Calculated properties

r²SCAN, from the optical spectrum run on Sr3Mg2In (P-3m1) finished: conduction-electron plasma energy = 3.23 eV